Q: What does r²SCAN give for MnP-type NiSi [Pnma] (biaxial ε∥ = +1%, (001) plane)?
A: The DOS within ~0.2 eV of EF is 0.236 states/eV per atom, the energy relative to the unstrained structure is 2.595 meV per atom and the mean in-plane normal stress in the tension-positive convention is 3.377 GPa.

Q: What does PET-MAD-S 1.6 (machine-learned potential) give for trigonal ordered Sn₀.₁₂₅Si₀.₈₇₅C [P3m1] (+2.4% (0001) biaxial strain, out-of-plane dimension fixed)?
A: The energy relative to the unstrained structure is 20.30 meV per atom and the mean in-plane normal stress in the tension-positive convention is 11.76 GPa.

As measured, BiFeO3 (R3c) has an ordered moment of 3.8 μB (for Fe, approximate).
Task: estimate the revPBE result for β-BiFeO₃ [Pnma].
Answer: DOS within ~0.4 eV of EF 0.439 states/eV per atom, spin polarization P close to the Fermi level -38.11 % and maximum atom-resolved spin moment 3.706 μ_B

Task: estimate the GFN1-xTB (tight binding) result for hexagonal ordered Si₀.₅Ge₀.₅ [P6₃/mmc].
Answer: DOS within ~0.2 eV of EF 0.488 states/eV per atom, average vF 6.332 10⁵ m/s and energy per atom referenced to the Pm structure 368.2 meV per atom

Q: What does MACE-MPA-0 (machine-learned potential) give for rhombohedral MgCa₂Zn₂O₅ [R3m] (remark: without LO-TO splitting)?
A: The maximum zone-center phonon frequency (no LO-TO splitting) is 571 1/cm.

As measured, SiC (3C, F-43m) has a Debye temperature of 1200 K (300 K). As measured, SiC (6H, P63mc) has a Poisson's ratio of 0.17. As measured, SiC (alpha, P63mc) has a shear modulus of 180 GPa (ceramic, 298 K, sintered, nearly fully dense, B and C sintering aids). As measured, SiC (phase not stated) has a Young's modulus of 400 GPa (fibre), a longitudinal speed of sound of 11400 m/s and a transverse speed of sound of 7700 m/s, or 7.7 km/s (ceramic, hot-pressed).
Task: estimate the GFN1-xTB (tight binding) result for monoclinic SiC [C2/m].
Answer: Hill-averaged shear modulus GH 117.8 GPa, VRH Young's modulus 294.5 GPa, Poisson's ratio (Voigt–Reuss–Hill average) 0.250, isotropic aggregate VP 11.07 km s⁻¹, isotropic aggregate VS 6.395 km s⁻¹ and elastic Debye temperature θD 934.9 K

Q: What does GFN1-xTB (tight binding) give for B2NP [R3m] (+1.6% biaxial strain in the (11-20) plane) (remark: without LO-TO splitting)?
A: The maximum zone-center phonon frequency (no LO-TO splitting) is 917 1/cm.

Q: What does PET-OMAD-S+D3(BJ) (machine-learned potential) give for orthorhombic ordered Hf₀.₂₅Zr₀.₇₅O₂ [Amm2] (biaxial ε∥ = -0.75%, (001) plane)?
A: The average volume per atom is 10.7 Å³/atom.